Calculated properties

the (10-10) hexagonal AlLuPd surface (No. 189) (thickness t = 6.2 Å) was studied in PBEsol, where its E_vac − E_F equals 3.3 eV.
the (001) orthorhombic GeMo5Nb6 surface (No. 71) (thickness t = 13.5 Å) was studied in r²SCAN, where its E_vac − E_F equals 4.7 eV.
Within r²SCAN, the (11-20) hexagonal CuGaZr surface (No. 187) (thickness t = 8.3 Å) (remark: doubtful: the cells may differ in a second way, such as a distortion that only some of them made, so their differences needn't come from the stated change) is found to have an E_vac − E_F of 4.4 eV.
Within r2SCAN+SOC, the (100) tetragonal BRh3Sn surface (No. 140) (thickness t = 11.4 Å) is found to have an E_vac − E_F of 4.3 eV.